* gas-phase dissociation BMe(NEt2) → B(NEt2) + CH3: r²SCAN-D4//ωB97X-D3(BJ) (remark: not checked against measurements) bond cleavage energy at 0 K 3.07 eV
* clean Co(0001) surface, reaction MoCl5 → MoCl5* (between the inhibitors) at a full inhibitor layer of acetic acid (bound by AcOH → C2H3O2* + ½ H2; 6.8 per nm²), less one molecule per cell,, supercell area of 1.47 nm²: rev-vdW-DF2//r²SCAN+rVV10 (remark: not checked against measurements; other bonds change too; the inhibitors move aside, over an unknown barrier) energy of the adsorbed products relative to the separated reactants -2.18 eV
* zinc-blende BN, tungsten interstitial: HSE06 (remark: a lower state may be missing; this method missed its lab check) highest stable charge state 3 e, lowest charge state that is stable -2 e
* wurtzite AlN with Mg on 16.7% of the cation sites and Ta on 8.33% of the cation sites, (0001) film at -3% biaxial strain, one quasi-random Al36Mg8Ta4N48 cell: PBEsol (remark: not checked against measurements) a lattice parameter 3.093 Å, cell length c 5.147 Å
* isolated neutral Y–Bi diatomic system, lowest state found, E(AB) − E(A) − E(B): scalar-relativistic MP2 (remark: not checked against measurements; lacks spin-orbit coupling, which matters here) interaction energy at a separation of 2 Å 5.011 eV, interaction energy at a separation of 2.2 Å 0.335 eV, interaction energy at a separation of 2.4 Å -1.638 eV, interaction energy at a separation of 2.6 Å -2.292 eV
* the gas-phase reaction ZnCl(StBu) → ZnCl + StBu: ωB97M-V//PBE0-D3(BJ) (remark: not checked against measurements) BDE_298 330.2 kJ mol⁻¹, reaction Gibbs free energy at 298 K and 1 bar 283 kJ mol⁻¹, reaction Gibbs free energy at 500 K and 1 bar 248 kJ mol⁻¹, reaction Gibbs free energy at 700 K and 1 bar 214 kJ mol⁻¹
* amorphous-phase HfO2, θ(F) = 6.7 nm⁻², reaction Hf* + 4 F* + 4 HCOOH(g) → Hf vacancy + Hf(HCOO)4(g) + 4 HF(g) at a top Hf atom (originally bonded to 5 F and 1 O), cell area 1.19 nm²: rev-vdW-DF2//r²SCAN+rVV10 (remark: r2SCAN+rVV10 missed its lab check on which materials etch; one patch of a glass that a learned potential made; the surface is metastable, as it has a lower form) overall ΔE per removed atom 4.32 eV
* the gas-phase ligand exchange PtCl2(CO)2 + Zn(C2H5)2 → Pt(C2H5)Cl(CO)2 + Zn(C2H5)Cl: transition-state theory with Eckart tunneling on r²SCAN-D4//ωB97X-D3(BJ) (remark: not checked against measurements) decadic logarithm of the reaction rate constant in cm³ per molecule per second at 100 °C in the high-pressure limit -17.8, decadic logarithm of the reaction rate constant in cm³ per molecule per second at 200 °C in the high-pressure limit -17.4, decadic logarithm of the reaction rate constant in cm³ per molecule per second at 300 °C in the high-pressure limit -17.1, decadic logarithm of the reaction rate constant in cm³ per molecule per second at 400 °C in the high-pressure limit -16.9
* metal-ferroelectric-metal stack of (001)-oriented P4mm BaTiO3 and Pd(001) electrodes at zero bias, 17 cation planes thick, ending in BaO, fcc Pd strained to fit the film, abrupt single-domain model: RPBE on r²SCAN+rVV10 geometries (remark: the same calculation in r2SCAN+rVV10 missed its lab check; includes any change in the interface's bonding) ΔΦ_B for electrons (P away from electrode − P toward electrode) 0.26 eV
* O vacancy with added Cl near the amorphous HfO2/amorphous InGa3Zn2O8 interface, within non-crystalline HfO2, 0.2 Å from interface no. 1: r2SCAN (remark: one site in one model; includes a wider rearrangement of the stack; a lower structure may be missing; not checked against measurements) binding energy E_b referenced to an isolated Cl atom, positive for a bound state, for the Fermi level at the valence band maximum of amorphous InGa3Zn2O8 0.53 eV, E_b(Cl) at E_F = midgap of a-InGa3Zn2O8 (vs. free Cl atom, E_b > 0 means bound) 1.38 eV, E_bind of Cl (isolated-atom reference, positive = stable against loss of the atom), E_F at the amorphous InGa3Zn2O8 CBM 2.24 eV
* wurtzite GaN with Sc on 25% of the cation sites, (0001) film at +2% biaxial strain, one quasi-random Ga36Sc12N48 cell, lowest unconstrained path found for polarization reversal in 48 formula units: LDA (remark: not checked against measurements) barrier height for polarization switching 82.9 meV per formula unit
* Pr-doped m-HfO2 (P21/c), 6.25 cat% Pr, with 1.56% compensating O vacancies, zero pressure, one Hf30Pr2O63 SQS: HSE06 mean static dielectric constant at fixed strain 17.5, lowest principal static κ at fixed strain 15.0, ε_2^S (static, ε_1^S ≤ ε_2^S ≤ ε_3^S, principal values) 18.1, largest principal low-frequency dielectric constant, clamped (fixed strain) 19.5